Calculated properties

* a-InGaZnO4 (low density, 5.53 g/cc), hydroxyl's H at interstitial H (charge -1; with two electrons trapped on metals): HSE06 on r²SCAN geometries (remark: such values missed their lab check, which had only other elements; a learned potential made the glass; some sites may ionize in a larger cell; some sites aren't minima in HSE06; most sites include a lasting rearrangement of the glass; most sites are probably less stable than at charge +1) size of the quadrupole coupling C_Q of ²H (mean over the 3 sites where its O is bonded to 3 In) 0.259 MHz, absolute ²H quadrupole coupling constant C_Q, averaged over the 4 sites where the attached O is coordinated by 1 In and 1 Ga 0.218 MHz, size of the quadrupole coupling C_Q of ²H (mean over the 3 sites where its O is bonded to 1 In, 1 Ga and 1 Zn) 0.258 MHz, absolute ²H quadrupole coupling constant C_Q, averaged over the 3 sites where the attached O is coordinated by 1 In and 1 Zn 0.266 MHz